First-principles data

r2SCAN run on barium titanium tin oxide Ba2TiSnO6 (Amm2, #38) (remark: doubtful: it includes the strain energy of another functional's geometry) finished: formation enthalpy = -2.96 eV per atom
PBE+U run on Sr2MnGe2O7 (P-421m, #113) finished: total magnetic moment per atom = 0.00 μ_B/atom
HSE06@PBE run on ordered In0.625Al0.375N (C2/m, #12), +0.5% biaxial strain in the (010) plane finished: calculated energy gap = 2.11 eV
HSE06 run on copper indium gallium oxide Cu4In3GaO8 (P2/m, #10) finished: calculated energy gap = 1.76 eV